Computed values

* IrYH₆ (space group No. 166): HSE06 calculated band gap 2.84 eV
* C₂₂H₄F₈O₂ (space group No. 2), P = 6 GPa: SCAN calculated minimum direct band gap 1.779 eV
* MnSr₃N₃ (space group No. 63): LDA highest spin magnetic moment among all atomic sites 1.481 Bohr magnetons
* BiTlLiCs (space group No. 160): PBEsol (remark: without LO-TO splitting) highest Γ-point phonon frequency 319 cm-1
* BaMgZnGa2 (space group I-4m2): r2SCAN a 4.580 angstrom, cell length c 11.29 angstrom, calculated density 5.137 g cm⁻³, nearest-neighbor distance averaged over all atoms 2.846 angstrom
* FeWTa₂ (space group No. 123), spin-unpolarized: r2SCAN DOS within ~0.4 eV of E_F 0.709 states/eV per atom
* UMo6S8 (space group R-3), +3% biaxial strain in the (10-10) plane, other dimensions held: PET-OMat-S (machine-learned potential) energy difference ΔE with respect to the unstrained lattice 21.59 meV/atom, average in-plane normal stress (+ tensile, − compressive) 5.705 GPa
* Na2Sc2As2O (space group I4/mmm), +3.6% uniaxial strain along [001]: HSE06 (remark: doubtful) calculated minimum direct band gap 0.281 eV
* Ga₅OsU (space group No. 123): optB88-vdW+SOC DOS within ~0.4 eV of E_F 0.819 states/eV per atom, highest spin magnetic moment among all atomic sites 1.272 Bohr magnetons, maximum absolute site-resolved orbital moment m_orb 1.304 Bohr magnetons
* Bi₄Ca₄O₈IBr₃ (space group No. 8), -0.5% (010) biaxial strain: PBEsol volume 19.7 A^3/atom
* Mg3HgS3Se (space group Amm2), on the lattice of Cd3HgS3Se: r2SCAN reciprocal of the direction-averaged inverse hole effective mass 0.516 m_e, G_VRH 20.18 GPa, isotropic Young's modulus in the Voigt–Reuss–Hill (VRH) scheme 51.60 GPa, ν_H 0.278, longitudinal acoustic velocity (polycrystalline average) 4.322 km/s
* Ba7Ga3O2 (space group Cmmm): PBEsol calculated density 5.526 g cm⁻³, nearest-neighbor distance averaged over all atoms 2.865 angstrom, a 5.281 angstrom, unit cell dimension b 25.65 angstrom, cell length c 5.335 angstrom, mean distance d_avg of the 12 nearest atoms from the Ga site 3.685 angstrom
* Hf₂NbSe₂Te₄ (space group No. 156): optPBE-vdW volume 29.5 A^3/atom
* BeCdHgSe3 (space group Cm): HSE06 calculated minimum direct band gap 1.505 eV, G_VRH 23.75 GPa, isotropic Young's modulus in the Voigt–Reuss–Hill (VRH) scheme 62.66 GPa, ν_H 0.319, longitudinal acoustic velocity (polycrystalline average) 3.762 km/s, v_t (polycrystal) 1.940 km/s
* RbH3Cu2S2O10 (space group C2/m): r2SCAN (remark: not the ground state) mean distance d_avg of the 8 nearest atoms from the Rb site 2.856 angstrom
* Ge₄Si₅C₃ (space group No. 6): HSE06 volume 15.9 A^3/atom
* Pb₄Ti₇ (space group No. 166), same cell size and shape as Ti₇Sn₄: EV93 calculated band gap 0.00 eV
* Ag₁₅Pt (space group No. 187): PET-OMAD-S (machine-learned potential) (remark: without LO-TO splitting) highest Γ-point phonon frequency 176 cm-1
* Pd₅Os₄ (space group No. 139): PBEsol E_form 0.19 eV/atom
* Ag₃RbI₆ (space group No. 65): r2SCAN a 10.46 angstrom, unit cell dimension b 15.56 angstrom, cell length c 4.661 angstrom, calculated density 5.121 g cm⁻³, nearest-neighbor distance averaged over all atoms 2.882 angstrom, minimum first-shell distance around Ag 2.770 angstrom
* Mo₃WS₇Se (space group No. 156): HSE06+D3(BJ) volume 16.9 A^3/atom
* GaAl4BSb6 (space group P3m1): PBEsol E_form 0.06 eV/atom
* Au₃V₂ (space group No. 139), same cell size and shape as Nb₂Au₃: r2SCAN nearest-neighbor distance averaged over all atoms 2.813 angstrom, mean distance d_avg of the 12 nearest atoms from the V site 2.856 angstrom
* CaGeTe2 (space group Imma): HSE06 calculated band gap 1.19 eV
* C₅H₅NO₃S (space group No. 14): HSE06+D3 calculated band gap 4.34 eV
* ZnTl3AsSe4 (space group P1), -0.5% biaxial strain in the (001) plane: HSE06 a 5.941 angstrom, unit cell dimension b 7.217 angstrom, cell length c 7.334 angstrom, calculated density 6.758 g cm⁻³, nearest-neighbor distance averaged over all atoms 2.558 angstrom, minimum first-shell distance around Tl 2.644 angstrom
* C₂₆H₁₆Te₂ (space group No. 14): MS0 (remark: doubtful: it includes the strain energy of another functional's geometry) E_form 0.01 eV/atom
* CTe₂ (space group No. 136): HSE06+D3 volume 40.3 A^3/atom
* RhLa₃S₂ (space group No. 139): HSE06 (remark: doubtful) DOS within ~0.2 eV of E_F 0.601 states/eV per atom
* ZnCu₂Sc (space group No. 123), P4/mmm chemical order, 33% hetero-pairs: r2SCAN volume 14.8 A^3/atom
* HfSe2I2 (space group P-1): r²SCAN+D3(BJ) volume 32.0 A^3/atom
* NOClF4 (space group I4cm): GLLB-SC calculated minimum direct band gap 3.768 eV